Calculated properties

r2SCAN+rVV10 run on Pnnm CuSe2(010) on P63/mmc K3Sb(10-11) finished: minimum interfacial distance = 2.57 Å, interfacial dipole energy = 2.78 eV
r2SCAN+rVV10 run on film of cubic gold (111) on monoclinic scandium tantalate (010) finished: minimum interfacial distance = 2.50 Å, interfacial dipole energy = 0.589 eV